{"compound": "Rb2KTlTe4", "space_group": "Pm, monoclinic", "method": "HSE", "calculated smallest valence-to-conduction band separation at the same k-point [eV]": 1.53}
{"compound": "Rb3Mo2Br9", "space_group": "R3m, rhombohedral", "method": "r2SCAN+U+rVV10", "crystallographic density Dx [g cm⁻³]": 4.34, "formation energy with respect to competing phases [meV atom⁻¹]": 9}
{"compound": "GdAu2", "space_group": "I4/mmm, tetragonal", "method": "r²SCAN", "bulk modulus B0 [GPa]": 102}
{"compound": "Li2SrCdP2", "space_group": "Pmc21", "method": "GGA-PBEsol", "atomic volume [A^3/atom]": 19.7}